Computed values

[r2SCAN+rVV10] Ca₅YTe₆ in C2/m, monoclinic: states at the Fermi level = 0.24 per eV per atom
[r²SCAN] TaNi9Al2 in P4/mmm: states at the Fermi level = 0.46 per eV per atom
[r²SCAN] AcCmN₂ in R3̄m, rhombohedral: states at the Fermi level = 0.045 per eV per atom
[r²SCAN] La5Ru2Au in I4/mcm: states at the Fermi level = 0.70 per eV per atom
[r²SCAN] Y₆RuSe₅ in C2/m, monoclinic: states at the Fermi level = 0.45 per eV per atom
[r²SCAN] La₆AuIn₂ in P6̄2m, hexagonal: states at the Fermi level = 1.01 per eV per atom
[r²SCAN] PaSc₂Fe₂ in Immm, orthorhombic: states at the Fermi level = 0.56 per eV per atom
[r²SCAN] La₂RhPt₃P₄ in P4̄m2, tetragonal: states at the Fermi level = 0.34 per eV per atom
[r²SCAN] YFeCo in Imma: states at the Fermi level = 0.51 per eV per atom
[r²SCAN] Mn₂Ir₅SiB₂ in P4/mbm, tetragonal: states at the Fermi level = 0.15 per eV per atom
[r²SCAN] ZrZn₁₁ in I4₁/amd, tetragonal: states at the Fermi level = 0.23 per eV per atom
[r2SCAN+rVV10] Ba₄PbTeBr₂ in P2/m, monoclinic: states at the Fermi level = 0.22 per eV per atom
[r²SCAN] Y₄AlSeS₂ in P2/m, monoclinic: states at the Fermi level = 0.37 per eV per atom
[r²SCAN] IrGe₂ in Cmce, orthorhombic: states at the Fermi level = 0.34 per eV per atom
[r²SCAN] La₆CoIn in C2/m, monoclinic: states at the Fermi level = 0.98 per eV per atom
[r²SCAN] ErNiGa in Pnma, orthorhombic: states at the Fermi level = 0.55 per eV per atom